First-principles data

Ag1 Cu2 Pt1(1 1 0) surface (space group P4/mmm) (7.9 Å film) was studied in r²SCAN+SOC (remark: doubtful: it includes the strain energy of another functional's geometry), where its E_surf equals 1.6 J m-2.
Hf1 Mo1 O8 V2(0 1 0) surface (space group Cmm2) (10.0 Å film) was studied in hybrid DFT (HSE06) (remark: doubtful: it includes the strain energy of another functional's geometry), where its E_surf equals 0.4 J m-2.
Within r²SCAN+SOC, Ag1 Rb2 S4 Ta1(0 1 0) surface (space group Fddd) (16.9 Å film) (remark: doubtful: it includes the strain energy of another functional's geometry) is found to have an E_surf of 0.2 J m-2.
Within DFT-LDA, As1 Ni1 Zn1(0 0 1) surface (space group P4/nmm) (16.6 Å film) (remark: doubtful: it includes the strain energy of another functional's geometry) is found to have an E_surf of 1.1 J m-2.
Ca1 Ga4 Ni1 Pd2(10-10) surface (space group R-3m) (4.8 Å film) was studied in hybrid DFT (HSE06) (remark: doubtful: it includes the strain energy of another functional's geometry), where its E_surf equals 1.1 J m-2.
Cd3 Se2 Te1(1 0 0) surface (space group Imm2) (13.2 Å film) was studied in DFT (r2SCAN), where its E_surf equals 0.3 J m-2.
In1 Sb1 Se2(11-20) surface (space group R-3m) (18.7 Å film) was studied in DFT (r2SCAN), where its E_surf equals 0.3 J m-2.
The (11-20) surface of Y3C2 (space group R-3m) (3.6 Å film) was studied in r²SCAN+SOC, where its E_surf equals 1.2 J m-2.
Al5 Ni3 Ru2(1 0 0) surface (space group Cmmm) (6.1 Å film) was studied in PET-OMat-S (machine-learned potential), where its E_surf equals 1.9 J m-2.
The (001) surface of CaNi4Sn6 (space group I-42m) (14.0 Å film) was studied in DFT (r2SCAN), where its E_surf equals 0.4 J m-2.
Within hybrid DFT (HSE06), Cu1 Mo1 Ni2(1 1 0) surface (space group P4/mmm) (7.3 Å film) (remark: doubtful: it includes the strain energy of another functional's geometry) is found to have an E_surf of 2.3 J m-2.
Hf2 In3 Ti4(1 0 0) surface (space group C2/m) (6.9 Å film) was studied in hybrid DFT (HSE06) (remark: doubtful: it includes the strain energy of another functional's geometry), where its E_surf equals 1.7 J m-2.
The (010) surface of Cu2ZnSiS3Te (space group Cm) (7.5 Å film) was studied in DFT (r2SCAN), where its E_surf equals 0.5 J m-2.
Within BLYP, Co1 Rh1(1 1 0) surface (space group I4_1/amd) (10.2 Å film) (remark: doubtful: it includes the strain energy of another functional's geometry) is found to have an E_surf of 1.8 J m-2.
Within hybrid DFT (HSE06), the (10-10) surface of Cs2PtF6 (space group P-3m1) (10.7 Å film) is found to have an E_surf of 0.2 J m-2.
Cu1 Hf2 Zn6(10-10) surface (space group P-3m1) (9.2 Å film) was studied in BEEF-vdW (remark: doubtful: it includes the strain energy of another functional's geometry), where its E_surf equals 1.3 J m-2.